Calculated properties

Crystal  System  Functional  Remark  Result
reaction Ni(acac)2* → Ni(CH3C(O)CC(CH3)O)(acac)* + H* on Al/Ni-terminated NiAl(110) precovered with 7.3 CH3 per nm²  1.64 nm² cell, acac: acetylacetonate  optB88-vdW//rev-vdW-DF2  the same calculation in rev-vdW-DF2 missed its lab check on clean surfaces' barriers; it binds differently on the clean surface  energy of the transition state less that on the clean surface, both relative to the gas 1.23 eV
GaP  N_P center, charge 0  r²SCAN  such values missed their lab check, which had only other elements  initial-state Ga 2p binding-energy shift from the perfect crystal (mean over 4 atoms 2.1 Å from the defect's centre) 0.43 eV; initial-state P 2p binding-energy shift from the perfect crystal (mean over 11 atoms 3.8 Å from the defect's centre) 0.00 eV; initial-state Ga 2p binding-energy shift from the perfect crystal (mean over 4 atoms 4.5 Å from the defect's centre) -0.08 eV; initial-state P 2p binding-energy shift from the perfect crystal (one atom 5.4 Å from the defect's centre) -0.04 eV
wz-AlN:Mg,Si with 25% Mg and 25% Si as percentages of all cation sites  stress-free, one quasi-random Al24Mg12Si12N48 cell  r²SCAN  the same calculation in r2SCAN+rVV10 missed its lab check  electromechanical coupling kt² 6.7 %
Sr-doped polar orthorhombic ZrO2 (Pca2₁) with Sr on 3.12% of cation sites and charge-compensating vacancies on 1.56% of O sites  (001) film at -1% biaxial strain, one quasi-random Zr31SrO63 cell, single domain, axis 1 the long one and 3 along the polarization as counted from fluorite  GGA-PBEsol  not checked against measurements  piezoelectric constant d33,f of a clamped film (along its normal) -3.36 pm/V
MoOCl4 adsorbed on the amorphous HfO2 surface carrying 6.7 OH per square nanometre  coverage 0.84 per nm², reacted: split into MoOCl3 (on O) and Cl (on Hf), 1 Mo-Cl bond opened  ωB97M-V//r²SCAN+rVV10  not checked against measurements; one small patch, and a learned potential made the glass; other products may be lower  reactive adsorption energy from the gas (negative if exothermic) -2.30 eV
amorphous Si3N4  reaction Si-N + H2S → Si-SH + H-N of one molecule with one Si-N bond, at one 1.65 Å bond picked as typical, with the attacked Si bonded to 4 N, and the leaving N to 2 Si at an angle of 129° to the bond  rev-vdW-DF2 on r²SCAN+rVV10 geometries  not checked against measurements; a learned potential made the glass  energy of the molecule beside the bond before it reacts (relative to the free gas and the empty glass) 3.84 eV
aqueous [Sr(NH2OH)(H2O)7]²⁺  dodecahedral, singlet, ligand bound by 1 amine N, protonated at O on N; ligand, in any protonation state: hydroxylamine  B3LYP-D4/C-PCM with no outer waters  -  O-H bond length of the most positive H 0.971 Å; zero-point energy 539.4 kJ/mol; coordination number of Sr 8
reaction Ta((CH3)3CN)* → Ta* + (CH3)3CN* on N-terminated ε-TaN(10-11)  -  harmonic transition-state theory on optB88-vdW//rev-vdW-DF2  the same calculation in rev-vdW-DF2 missed its lab check on barriers; no saddle, and the path may rise further  log10 of the forward rate constant in s⁻¹ (200 °C) 1.3; log10 of the forward rate constant in s⁻¹ (300 °C) 3.3; log10 of the forward rate constant in s⁻¹ (400 °C) 4.7; log10 of the backward rate constant in s⁻¹ (300 °C, per site at unit coverages) 5.1